formula & case & functional & remark & result \\
\hline
β-Si3N4(0001) with 6.0 OH and 6.0 NH per nm² & etch step (*N)2(*NH)Si(OH) + HF(g) → (*N)2(*NH)SiF + H2O(g) (HF replacing OH), 1.50 nm² cell & HSE06-D3(BJ)//r²SCAN+rVV10 & one edge is a state of the slab's back; the surface is metastable, as it has a lower form & theoretical electronic gap of the starting thin slab model, counting surface states 5.02 eV; highest occupied level of the slab relative to the vacuum level before reaction -7.26 eV; slab conduction band minimum (CBM) including surface states, relative to vacuum, before reaction -2.24 eV; theoretical electronic gap of the thin product slab (surface states included, no gas-phase products present) 4.99 eV; vacuum-referenced energy of the slab's highest occupied state after reaction and desorption of any volatile product -7.23 eV; position of the slab's lowest empty electronic level after the step and loss of any gaseous product (vacuum level set to zero) -2.23 eV \\
bare (100) surface of Si₀.₅Ge₀.₅, p(2×2) reconstructed with tilted dimers & etch step ClF3(g) → ClF (near the surface, with no covalent bond to it) + F (on 1 Ge) + F (on 1 Si) (ClF3 breaking its Cl-F bond), A_cell = 1.22 nm² & HSE06-D3(BJ)//r²SCAN+rVV10 & a lower product lies off this path; its k-points omit Γ, so the gap may be too wide; one random arrangement of the alloy & theoretical Eg of the thin slab with adsorbed products, surface states included 0.87 eV \\